Computed values

Within HSE06+SOC, Cu2ZnGeSe2S2 (space group Fmm2) is found to have a ratio of electrical conductivity to relaxation time at 600 K without doping of 6.1e-05 ×10¹⁸ per Ω m s and a ratio of electrical conductivity to relaxation time at 900 K without doping of 0.0047 ×10¹⁸ per Ω m s. Ba2InGaS5 (space group Cmc21) was studied in r²SCAN+SOC, where its ratio of electrical conductivity to relaxation time at 900 K without doping equals 3.2e-05 ×10¹⁸ per Ω m s. AuSb2S2 (space group P21/m) was studied in r²SCAN+SOC (remark: The undoped crystal's own electrons and holes change the coefficient by 10 μV/K or more up to 10²¹ per cm³ at 300 K, up to 10²¹ at 600 K and up to 10²¹ at 900 K, and the second set's often at heavier doping and lower temperature too. Those values hang on the overlap, and on giving electrons and holes the same relaxation time. r2SCAN can close a real gap. HSE06 gives these bands no gap), where its second-largest principal value of intrinsic σ/τ at room temperature equals 70 ×10¹⁸ per Ω m s. BaLaAuS3 (space group Cmcm) was studied in r²SCAN+SOC, where its ratio of electrical conductivity to relaxation time at 900 K without doping equals 1.9e-05 ×10¹⁸ per Ω m s. Ag3InGa2Se6 (space group I-4) was studied in HSE06+SOC, where its ratio of electrical conductivity to relaxation time at 600 K without doping equals 2.7e-05 ×10¹⁸ per Ω m s. stannite-type Cu2ZnSnSe4 was studied in HSE06+SOC, where its intrinsic a-axis conductivity normalised by the relaxation time τ at room temperature equals 1.7e-05 ×10¹⁸ per Ω m s, its intrinsic a-axis conductivity normalised by the relaxation time τ at 600 K equals 0.013 ×10¹⁸ per Ω m s, its intrinsic a-axis conductivity normalised by the relaxation time τ at 900 K equals 0.15 ×10¹⁸ per Ω m s, its conductivity-to-relaxation-time ratio (undoped, c direction, 300 K) equals 1.7e-05 ×10¹⁸ per Ω m s, its conductivity-to-relaxation-time ratio (undoped, c direction, 600 K) equals 0.013 ×10¹⁸ per Ω m s and its conductivity-to-relaxation-time ratio (undoped, c direction, 900 K) equals 0.15 ×10¹⁸ per Ω m s. WS2 (space group P-6m2) was studied in r²SCAN+SOC (remark: The undoped crystal's own electrons and holes change the coefficient by 10 μV/K or more up to 10¹⁸ per cm³ at 900 K, and the second set's often at heavier doping and lower temperature too. Those values hang on the gap, and on giving electrons and holes the same relaxation time. r2SCAN usually makes a gap too narrow. HSE06 gives these bands a gap of 1.59 eV), where its conductivity-to-relaxation-time ratio (undoped, c direction, 600 K) equals 4.8e-05 ×10¹⁸ per Ω m s and its conductivity-to-relaxation-time ratio (undoped, c direction, 900 K) equals 0.0034 ×10¹⁸ per Ω m s. Within r²SCAN+SOC, ZnO (space group P63mc) (remark: The undoped crystal's own electrons and holes change the coefficient by 10 μV/K or more up to 10¹⁸ per cm³ at 900 K, and the second set's often at heavier doping and lower temperature too. Those values hang on the gap, and on giving electrons and holes the same relaxation time. r2SCAN usually makes a gap too narrow. HSE06 gives these bands a gap of 2.45 eV) is found to have an intrinsic a-axis conductivity normalised by the relaxation time τ at 600 K of 8.9e-05 ×10¹⁸ per Ω m s and a conductivity-to-relaxation-time ratio (undoped, c direction, 600 K) of 8.8e-05 ×10¹⁸ per Ω m s.